DFT results

crystal & space group & theory & remark & maximum zone-center phonon frequency (no LO-TO splitting) [cm⁻¹] \\
\hline
Li6BiAs & P4/mmm & DFT-PBE & without LO-TO splitting & 399 \\